alpha-Al$_{2}$O$_{3}$ in R$\bar{3}$c, aluminum-site beryllium (Be$_\text{Al}$), charge +2, spin 3/2, about C3 symmetry, nucleus: O with 1 Be at 1.58 Å and 3 Al at 1.88 to 2.05 Å, 2.76 Å from the atom with the most spin, mean of 3 alike / HSE / atomic p spin population ρ$_{p}$ (PAW sphere) 0.032 electrons
HfZrO$_{4}$ in Pc, pair made of hafnium-site tungsten and hafnium-site magnesium (W$_\text{Hf}$–Mg$_\text{Hf}$), polar orthorhombic phase, Hf and Zr in alternate (001) planes, charge +1, spin 1/2, about C1 symmetry, nucleus: O with 2 Hf at 2.02 to 2.20 Å and 1 Zr at 2.16 Å, 2.64 Å from the atom with the most spin / HSE / atomic p spin population ρ$_{p}$ (PAW sphere) 0.048 electrons
monoclinic Ga$_{2}$O$_{3}$, pair made of gallium-site zirconium and gallium-site beryllium (Zr$_\text{Ga}$–Be$_\text{Ga}$), charge +1, spin 1/2, on the Ga site with 4 O at a mean 1.84 Å and the Ga site with 6 O at a mean 2.00 Å, about C1 symmetry, nucleus: O with 1 Be at 1.61 Å and 2 Ga at 1.83 to 1.95 Å, 2.67 Å from the atom with the most spin / HSE / atomic p spin population ρ$_{p}$ (PAW sphere) 0.018 electrons
wurtzite AlN in P63mc, B on Al's site next to Ge on Al's site, charge 0, spin 1/2, about C1 symmetry, nucleus: N with 1 B at 1.58 Å, 2 Al at 1.93 to 1.95 Å and 1 Ge at 2.08 Å, 2.08 Å from the atom with the most spin / HSE (remark: this charge is never the stable one) / atomic p spin population ρ$_{p}$ (PAW sphere) 0.140 electrons
m-ZrO$_{2}$, zirconium-site cobalt (Co$_\text{Zr}$), charge -2, spin 3/2, about C1 symmetry, nucleus: O with 2 Zr at 1.99 to 2.01 Å and 1 Co at 2.16 Å, 2.16 Å from the atom with the most spin / HSE / atomic p spin population ρ$_{p}$ (PAW sphere) 0.030 electrons
baddeleyite-type HfO$_{2}$, pair made of copper at an interstitial site and hafnium-site strontium (Cu$_\text{i}$–Sr$_\text{Hf}$), charge 0, spin 1/2, about C1 symmetry, nucleus: O with 1 Cu at 1.92 Å and 3 Hf at 2.13 to 2.20 Å, 1.92 Å from the atom with the most spin / HSE / atomic p spin population ρ$_{p}$ (PAW sphere) 0.079 electrons
hexagonal GaN, pair made of gallium-site cadmium and gallium-site calcium (Cd$_\text{Ga}$–Ca$_\text{Ga}$), charge -1, spin 1/2, about Cs symmetry, nucleus: N with 3 Ga at 1.90 to 1.91 Å and 1 Cd at 2.16 Å, 3.34 Å from the atom with the most spin, mean of 2 alike / HSE / atomic p spin population ρ$_{p}$ (PAW sphere) 0.026 electrons
α-quartz SiO$_{2}$, pair made of a silicon vacancy and oxygen-site sulfur (V$_\text{Si}$–S$_\text{O}$), charge +1, spin 1/2, about C1 symmetry, nucleus: O with 1 S at 1.59 Å and 1 Si at 1.66 Å, 1.59 Å from the atom with the most spin / HSE (remark: this charge is never the stable one) / atomic p spin population ρ$_{p}$ (PAW sphere) 0.039 electrons
MgO in Fm-3m, Ga on Mg's site next to interstitial H, charge +1, spin 1/2, about C4v symmetry, nucleus: O with 1 H at 1.03 Å and 5 Mg at 1.93 to 2.18 Å, 1.03 Å from the atom with the most spin / HSE (remark: this charge is never the stable one) / atomic p spin population ρ$_{p}$ (PAW sphere) 0.133 electrons
h-BN in P6$_{3}$/mmc, pair made of boron-site magnesium and nitrogen-site carbon (Mg$_\text{B}$–C$_\text{N}$), at the measured lattice, charge +1, spin 1/2, about Cs symmetry, nucleus: N with 2 B at 1.44 Å and 1 Mg at 2.01 Å, with the most spin, mean of 2 alike / HSE / atomic p spin population ρ$_{p}$ (PAW sphere) 0.342 electrons